Computed values

(001) Ag1 Ca3 Sn3 surface (space group C2/m); DFT-r2SCAN; specific surface energy 0.7 J/m2